First-principles data

r²SCAN run on IrPt₂B₂ (R3m) finished: formation energy from the elements = -0.22 eV/atom
r²SCAN+rVV10 run on PdTeSe (P3m1) finished: calculated monolayer Eg,dir − Eg = 0.50 eV, IP of the freestanding monolayer = 5.23 eV, ΔE_vac across an isolated layer = 0.87 eV, calculated Eg(monolayer) − Eg(bulk) = 0.47 eV, isolated-layer net areal moment density m/A = 0 μB per nm²
r²SCAN run on Sc₄N₂S₃ (C2/c) finished: net spin moment = 0.00 μB per atom
r²SCAN run on La3Al (Pmmn) finished: net spin moment = 0.00 μB per atom
r²SCAN0 run on NaCaLuF₆ (P3) finished: calculated minimum direct band gap = 11.20 eV, density ρ = 5.56 g/cm³
r²SCAN+rVV10 run on penroseite (nickel diselenide) finished: density ρ = 6.69 g/cm³, E_compound − E_competing phases = -42 meV atom⁻¹, E_coh per atom = 3.78 eV/atom, density of states at the Fermi level = 0.18 per eV per atom; vs lab value: density = 6.72 g/cm³ (pyrite, powder, 298 K, pycnometry)
r²SCAN run on NaBa₂Fe₃O₇ (R3) finished: formation energy from the elements = -2.07 eV/atom
GGA-PBE run on ScFeCo₂ (R3̄m) finished: calculated bandgap energy = 0.00 eV
r²SCAN run on EuPt₄In (F4̄3m) finished: volume per atom = 18.6 Å³ per atom
HSE run on La₂OSe₂ (P2₁/c) finished: formation energy from the elements = -2.78 eV/atom
r²SCAN+rVV10 run on K₂Y₄Cu₄Se₉ (C2/m) finished: net spin moment = 0.00 μB per atom
r²SCAN with spin-orbit coupling, self-consistent run on RbCr₂SbTe₂ (P6̄m2) finished: self-consistent r2SCAN magnetocrystalline anisotropy constant K = -1.03 MJ/m³, self-consistent r2SCAN magnetic anisotropy energy per magnetic atom = -0.532 meV
r²SCAN run on ScAgSn (Pnma) finished: calculated bandgap energy = 0.00 eV
r²SCAN run on BaAl₂GeSi (I4mm) finished: net spin moment = 0.00 μB per atom
r²SCAN run on WMn₃B₄ (Pm) finished: volume per atom = 9.1 Å³ per atom
r²SCAN+U run on Mn₂AlNbO₆ (R3) finished: net spin moment = 0.00 μB per atom
r²SCAN run on WMnSi (Cmcm) finished: density ρ = 11.70 g/cm³, E_compound − E_competing phases = 4 meV atom⁻¹, E_coh per atom = 5.55 eV/atom, density of states at the Fermi level = 0.57 per eV per atom
r²SCAN+U run on cubic cesium silver iron chloride finished: maximum spin polarization of the current over all directions = 0.0 %, maximal altermagnetic spin-splitting energy = 0.00 eV, average AM spin splitting = 0.000 eV
r²SCAN+rVV10 run on TmCrTeO₆ (P3̄1c) finished: formation energy from the elements = -2.44 eV/atom
r²SCAN run on Mn₂Ni₃Ge (R3̄m) finished: net spin moment = 0.00 μB per atom
r²SCAN run on EuZrS₃ (Pnma) finished: density ρ = 4.91 g/cm³, E_compound − E_competing phases = -16 meV atom⁻¹, E_coh per atom = 5.44 eV/atom
r²SCAN run on Ca₅LaAu₂ (Pmc2₁) finished: density ρ = 4.59 g/cm³, E_compound − E_competing phases = 31 meV atom⁻¹, E_coh per atom = 3.12 eV/atom, density of states at the Fermi level = 0.88 per eV per atom
GGA-PBE run on Rb2PbBr6 (Fm-3m) finished: volume per atom = 38.1 Å³ per atom
r²SCAN run on KTlAl₂O₄ (R3̄m) finished: volume per atom = 16.3 Å³ per atom
r²SCAN run on B2 LuAg finished: formation energy from the elements = -0.31 eV/atom
r²SCAN+U run on HgBe₃CrCl₈ (C2) finished: maximum local magnetic moment = 3.33 Bohr magnetons, magnetization = 0.00 T, ferromagnetic stabilization energy relative to the lowest competing magnetic order = -86 meV per magnetic atom
r²SCAN run on NaGaH₃ (P2₁/c) finished: E_compound − E_competing phases = -2 meV atom⁻¹
r²SCAN run on CoTl₈O (P4/nmm) finished: maximum local magnetic moment = 2.37 Bohr magnetons, magnetization = 0.00 T, unsigned degree of spin polarisation at EF = 0.0 %, ferromagnetic stabilization energy relative to the lowest competing magnetic order = -102 meV per magnetic atom
an independent-particle absorption spectrum (r²SCAN, shifted to G0W0's gap) run on BeSiO₃ (Aem2), gap: G0W0, wavelength: 160, thickness: 500 finished: calculated absorption onset relative to the band gap = 1.31 eV, optical constant n at 160 nm = 1.63, birefringence at a wavelength of 160 nm = 0.009
r²SCAN run on AcOsO4 (Cmc21) finished: formation energy from the elements = -2.30 eV/atom
r²SCAN run on In4SbP3 (P-4m2) finished: formation energy from the elements = -0.31 eV/atom
r²SCAN run on lithium titanium silicate (Li₂TiSiO₅) (C2/c) finished: volume per atom = 10.3 Å³ per atom